Calculated properties

Formula  Space group  System  Functional  Remark  on-site force constant of Au along the softest direction [eV/Å²]  Au self-force constant in the principal direction of intermediate stiffness [eV/Å²]  Largest eigenvalue of the on-site force-constant matrix of Au [eV/Å²]
zincblende Ge0.5Si0.5  F-43m  point defect Au_i, ordered model, charge +1  DFT-PBEsol  rough, as an atom is too loosely held to be harmonic  1.2  10.3  10.3